Simulation summary

formula	space group	functional	result	lab value
wurtzite AlSb	P6_3mc	DFT (PBEsol)	G_H 28.00 GPa; Hill Young's modulus E_H 71.59 GPa; elastic stiffness constant C11 95.16 GPa; elastic stiffness constant C12 37.41 GPa; elastic stiffness constant C13 27.30 GPa	AlSb (F-43m): shear modulus = 32.5 GPa (isotropic average), Young's modulus = 83 GPa (polycrystal, 298 K)
RuIr4Co3	P2	PET-OMat-S (machine-learned potential)	G_H 153.6 GPa; Hill Young's modulus E_H 375.1 GPa; VRH Poisson's ratio 0.221; longitudinal sound velocity v_l (polycrystalline) 5.103 km s⁻¹; transverse elastic wave velocity in the polycrystal 3.053 km s⁻¹; Debye temperature from elastic constants 425.7 K	-